Ca3Pb (space group Pm-3m, No. 221), +1% (110) biaxial strain by PET-OMat-S (machine-learned potential) -> strain-induced change in total energy 1.194 meV per atom, half-trace of the in-plane stress tensor (compression negative) 0.563 GPa
InGaSe2 (space group R3m, No. 160), -0.8% (0001) biaxial strain by LDA -> strain-induced change in total energy 1.025 meV per atom, half-trace of the in-plane stress tensor (compression negative) -0.820 GPa
Ti2TaNbW4 (space group P2/m, No. 10), +1.5% strain along the [100] axis, no transverse cell relaxation by PET-OMat-S (machine-learned potential) -> strain-induced change in total energy 3.238 meV per atom, axial stress under uniaxial loading (tensile positive) 4.092 GPa
SiGe (space group P3m1), +3.6% biaxial strain in the (0001) plane, other dimensions held by LAK -> strain-induced change in total energy 35.09 meV per atom, half-trace of the in-plane stress tensor (compression negative) 6.481 GPa
AlGaP2 (space group P3m1, No. 156), -1% (0001) biaxial strain by GFN1-xTB (tight binding) -> strain-induced change in total energy 2.160 meV per atom, half-trace of the in-plane stress tensor (compression negative) -1.609 GPa
GeSi2 (space group P3m1, No. 156), -3% strain along the [0001] axis, no transverse cell relaxation by GFN1-xTB (tight binding) -> strain-induced change in total energy 10.09 meV per atom, axial stress under uniaxial loading (tensile positive) -4.831 GPa
Na3CuO2 (space group Ibam), -2.4% biaxial strain in the (001) plane by PET-OMat-S (machine-learned potential) -> strain-induced change in total energy 6.159 meV per atom, half-trace of the in-plane stress tensor (compression negative) -3.060 GPa
Na3ClI2 (space group P-3m1, No. 164), +3% (0001) biaxial strain by SevenNet-0 (machine-learned potential) -> strain-induced change in total energy 4.502 meV per atom, half-trace of the in-plane stress tensor (compression negative) 0.728 GPa
HfZrGe2O8 (space group I-4, No. 82), -0.5% [110] uniaxial strain by MACE-MPA-0 (machine-learned potential) -> strain-induced change in total energy 0.238 meV per atom, axial stress under uniaxial loading (tensile positive) -1.373 GPa
CdZnSSe (space group P3m1, No. 156), -1.5% (0001) biaxial strain by PET-OMat-S (machine-learned potential) -> strain-induced change in total energy 3.228 meV per atom, half-trace of the in-plane stress tensor (compression negative) -1.413 GPa
WMo (space group Cmmm), -2% biaxial strain in the (100) plane by MACE-MPA-0 (machine-learned potential) -> strain-induced change in total energy 25.02 meV per atom, half-trace of the in-plane stress tensor (compression negative) -12.93 GPa
CsRbGe2Cl6 (space group Pm), -1.6% uniaxial strain along [100] by PBEsol -> strain-induced change in total energy 0.622 meV per atom, axial stress under uniaxial loading (tensile positive) -0.269 GPa
2H-WSe2, -1% (0001) biaxial strain by GFN1-xTB (tight binding) -> strain-induced change in total energy 2.440 meV per atom, half-trace of the in-plane stress tensor (compression negative) -2.118 GPa
CuGaW2O8 (space group P2, No. 3), -2% [100] uniaxial strain by PET-OMat-S (machine-learned potential) -> strain-induced change in total energy 2.139 meV per atom, axial stress under uniaxial loading (tensile positive) -3.033 GPa
MgSnO2 (space group Imma, No. 74), -1.2% [010] uniaxial strain by r2SCAN+D3(BJ) -> strain-induced change in total energy 1.653 meV per atom, axial stress under uniaxial loading (tensile positive) -2.703 GPa
PbZrO3 (space group Pnma, No. 62), +1% [010] uniaxial strain by PET-OMat-S+D3(BJ) (machine-learned potential) -> strain-induced change in total energy 0.700 meV per atom, axial stress under uniaxial loading (tensile positive) 1.580 GPa
Be2C (space group Fm-3m, No. 225), +1.5% [110] uniaxial strain by CHGNet 0.3.0 (machine-learned potential) -> strain-induced change in total energy 0.163 meV per atom, axial stress under uniaxial loading (tensile positive) 0.671 GPa
defect chalcopyrite CdGa2Te4 (space group I-4), +1.2% biaxial strain in the (001) plane by PBEsol -> strain-induced change in total energy 0.906 meV per atom, half-trace of the in-plane stress tensor (compression negative) 0.410 GPa
Ga5AlP5As (space group Cm, No. 8), +0.5% (001) biaxial strain by MACE-MPA-0 (machine-learned potential) -> strain-induced change in total energy 0.425 meV per atom, half-trace of the in-plane stress tensor (compression negative) 0.619 GPa
TaNbSb2 (space group Imm2, No. 44), -1.6% (100) biaxial strain by PBEsol -> strain-induced change in total energy 4.787 meV per atom, half-trace of the in-plane stress tensor (compression negative) -2.390 GPa
CdSeMoO6, two-dimensional (2D) nanosheet, ε_biax = +1% in plane by PBEsol -> strain-induced change in total energy 0.869 meV per atom, average in-plane stress σ2D (+ tensile, − compressive) 1.292 N/m
Li2Cu2NCl (space group Immm), +0.5% biaxial strain in the (010) plane by SevenNet-l3i5 (machine-learned potential) -> strain-induced change in total energy 0.163 meV per atom, half-trace of the in-plane stress tensor (compression negative) 0.325 GPa
TaNb3O8 (space group Cmmm), +2% biaxial strain in the (001) plane, other dimensions held by PBEsol (remark: doubtful) -> strain-induced change in total energy 15.54 meV per atom
Pb2F2ClBr (space group P4mm, No. 99), -3% [100] uniaxial strain by PBE -> strain-induced change in total energy 2.880 meV per atom, axial stress under uniaxial loading (tensile positive) -1.362 GPa